First-principles data

Task: estimate the SevenNet-l3i5 (machine-learned potential) result for CuCa2S3 (Immm, orthorhombic).
Answer: volume 21.2 A^3/atom

Task: estimate the rVV10 result for BiSbSTeSe (Cm) (remark: doubtful: the gap is so narrow that the bands may be crossed or inverted).
Answer: calculated band-gap energy 0.11 eV

Q: What does rVV10 give for PtBr3I (C2/m)?
A: The ΔHf is -0.57 eV atom⁻¹.

Q: What does N12 give for InAg2NaCl6 (R3, rhombohedral) (-3% isotropic strain within the (0001) plane)?
A: The average high-frequency dielectric constant is 3.456 and the orientationally averaged refractive index in the long-wavelength limit is 1.859.